First-principles data

r²SCAN gives the (102) surface plane of ordered Mg₀.₂₅Zn₀.₇₅Se (#121) an adsorption energy of whole H2 in r2SCAN of -0.12 eV.
r²SCAN predicts that the (013) surface plane of CaLa₃O₄Se₃ (#38) has an adsorption energy of whole H2 in r2SCAN of -0.07 eV.
r²SCAN gives the (103) surface plane of YNi₂Si₂ (#139) an adsorption energy of whole H2 in r2SCAN of -0.36 eV.
r²SCAN gives the (102) surface of Ag2S2O7 (P-1) an adsorption energy of whole H2 in r2SCAN of -0.20 eV.
r²SCAN gives the (100) surface plane of MgZrZn₂ (#123) an adsorption energy of whole H2 in r2SCAN of -0.41 eV.
r²SCAN predicts that the (111) surface plane of Ta₄CN (#12) has an adsorption energy of whole H2 in r2SCAN of -0.37 eV.
r²SCAN predicts that the (101) surface of MoBe12 (I4/mmm) has an adsorption energy of whole H2 in r2SCAN of -0.89 eV.
r²SCAN gives the (100) surface plane of CaAl₄O₇ (calcium dialuminate) (#15) an adsorption energy of whole H2 in r2SCAN of -0.08 eV.
r²SCAN gives the (110) surface of AgCuHgGeTe4 (I-4) an adsorption energy of whole H2 in r2SCAN of -0.11 eV.
r²SCAN predicts that the (010) surface plane of orthorhombic calcium ferrate(IV) has an adsorption energy of whole H2 in r2SCAN of -0.09 eV.
r²SCAN gives the (001) surface of SrMg6Sn2 (P4/mmm) an adsorption energy of whole H2 in r2SCAN of -0.07 eV.
r²SCAN gives the (112̄0) surface plane of Zr₆FeGa₂ (#189) an adsorption energy of whole H2 in r2SCAN of -0.41 eV.